Computed values

cubic ScHfRhPt [F-43m] was studied in r2SCAN, where its occupation n_5d per Pt atom equals 8.9 and its platinum 5d band centre (filled states only, Fermi level at zero) equals -4.36 eV.

MgBeH4 [I41/amd] was studied in r2SCAN, where its ΔE_hull equals 7 meV per atom, its cohesive energy equals 2.65 eV per atom and its crystallographic density Dx equals 1.26 g cm⁻³.

rhombohedral Pd2AgAu [R3m] was studied in r2SCAN, where its average interband contribution to Im(ε) in the 800–2500 nm range equals 47.

Within r2SCAN, tetragonal Ti4Mn3Cu [P4/mmm] is found to have a real part of the dielectric function at 633 nm of 6.6 and an imaginary permittivity ε″ at 633 nm of 23.

Within r2SCAN, hexagonal ScZrIn [P6_3/mmc] (remark: metallic, and in good metals electrons carry most of the heat) is found to have a bulk/shear modulus ratio of 1.81, a longitudinal speed of sound of 4.90 km/s, a transverse wave speed cT of 2.76 km/s, a Debye velocity of 3.07 km/s, a Debye characteristic temperature of 323 K and a κ_min of 0.72 W/m·K.

Within r2SCAN, tetragonal Sr2MgPt4As3 [P-4m2] is found to have an interband imaginary permittivity ε″ at 0.5 eV of 51, an interband imaginary permittivity ε″ at 0.75 eV of 21, an interband imaginary permittivity ε″ at 1 eV of 21, an interband imaginary permittivity ε″ at 1.25 eV of 15, an interband imaginary permittivity ε″ at 1.5 eV of 16 and an interband imaginary permittivity ε″ at 2 eV of 12.

tetragonal Hf4IrCu [P4/mmm] was studied in r2SCAN, where its N(EF) with SOC equals 0.44 per eV per atom and its cohesive energy Ec including the spin-orbit interaction equals 6.16 eV per atom.

trigonal rubidium aluminum sulfate [P-3m1] was studied in HSE06, where its theoretical smallest direct gap equals 7.68 eV and its theoretical Eg (with SOC) equals 7.67 eV.